compound  case  method  remark  log10(equilibrium coverage) of the molecularly adsorbed species at 250 °C, as a fraction of sites and with reactions neglected
a-SiO₂ with an OH site density of 4.1 sites/nm²  tetrakis(tert-butoxo)hafnium adsorbed on a full inhibitor layer of butylphosphonic acid (bound by BuPO3H2 + OH* → PC4H10O3* + H2O; 3.4 per nm²), 10 Pa gas pressure, 1.45 nm² cell  transition-state theory on r²SCAN+rVV10  not checked against measurements; crowded by its periodic images; one patch of a glass that a learned potential made; the slab has a lower form; with estimated vibrations  -8.7